Simulation summary

W$_{3}$Ge$_{2}$Si$_{4}$ (space group Cm, #8), at p = 4 GPa | DFT-PBE | theoretical E$_{gap}$ 0.00 eV
Li$_{2}$Pt$_{7}$Pd$_{7}$ (space group Cm, #8), (010) in-plane biaxial strain of -1.6% | DFT-PBE | theoretical E$_{gap}$ 0.00 eV
SrGa$_{2}$ (space group P6/mmm, #191), uniaxially strained by -0.8% along [1-100] | DFT (r2SCAN) | theoretical E$_{gap}$ 0.00 eV
MnCoB$_{4}$ (space group Pmm2, #25) | DFT (r2SCAN) | theoretical E$_{gap}$ 0.00 eV